Sr2Sb2O5(100) slab in No. 11; DFT (r2SCAN); ionization potential (IP) 5.22 eV
monoclinic vanadium trioxide(100) slab; r2SCAN+U; ionization potential (IP) 4.29 eV
Mg2HgS3(010) slab in No. 43; DFT (LDA); ionization potential (IP) 6.47 eV
LiSrP(10-11) slab in No. 194; DFT (r2SCAN); ionization potential (IP) 2.56 eV
Bi2SeS2(100) slab in No. 62; DFT (r2SCAN); ionization potential (IP) 5.65 eV
CuAu-I ordered In0.5Ga0.5As(112) slab; DFT (r2SCAN); ionization potential (IP) 5.11 eV
HoCrO3 in Pnma, (121) surface; DFT (r2SCAN) (remark: 4f levels left out); ionization potential (IP) 4.99 eV
Li2CaSnO4(001) slab in No. 121; DFT (r2SCAN); ionization potential (IP) 5.43 eV
copper aluminum telluride(110) slab in No. 122; DFT (r2SCAN); ionization potential (IP) 5.17 eV
Y5ScN6(131) slab in No. 12; r2SCAN+rVV10; ionization potential (IP) 3.39 eV
AgIrS2(100) slab in No. 11; DFT (r2SCAN); ionization potential (IP) 5.30 eV
Tl2Hg3Se4 in C2/c, (001) surface; r2SCAN+rVV10; ionization potential (IP) 5.11 eV
Na2AuAs in Cmcm, (100) surface; r2SCAN+rVV10; ionization potential (IP) 2.42 eV
clinopyroxene CaZnGe2O6(110) slab in No. 15; DFT (r2SCAN); ionization potential (IP) 7.44 eV
LaGaTeO6(10-12) slab in No. 163; DFT (r2SCAN); ionization potential (IP) 6.71 eV
CdI2-type SiS2 in P-3m1, (0001) surface; r2SCAN+rVV10; ionization potential (IP) 6.76 eV
VSCl(100) slab in No. 12; r2SCAN+D4; ionization potential (IP) 5.79 eV
Ca3Ga2O6(100) slab in No. 14; DFT (r2SCAN); ionization potential (IP) 4.18 eV
GaSiTe(0001) slab in No. 166; r2SCAN+rVV10; ionization potential (IP) 5.30 eV
BaSn3O4(0001) slab in No. 164; DFT (r2SCAN); ionization potential (IP) 5.39 eV
M'-type dysprosium tantalate(010) slab; DFT (r2SCAN) (remark: 4f levels left out); ionization potential (IP) 7.88 eV
ErAsTe(101) slab in No. 62; r2SCAN+rVV10 (remark: 4f levels left out); ionization potential (IP) 4.33 eV
HoHCl2(0001) slab in No. 194; r2SCAN+rVV10 (remark: 4f levels left out); ionization potential (IP) 7.54 eV
Ra2Sc2O5(010) slab in No. 55; DFT (r2SCAN); ionization potential (IP) 4.10 eV